DFT results

Crystal	Space group	System	Method	Result
Hf₄Zr₆Rh₉AuSn₂Bi₈	P4̄, No. 81	-	DFT (r2SCAN)	net magnetic moment 0.00 μB/atom
TiTaVC3	P3m1	(01-12) surface	DFT (r2SCAN)	surface energy 1.61 J/m2
BaCaPH(112̄0) slab	R3m, No. 160	-	r²SCAN+rVV10	surface energy 0.62 J/m2
Ta₅VRe₄(105) slab	P4/mmm, No. 123	-	DFT (r2SCAN)	work function 4.83 eV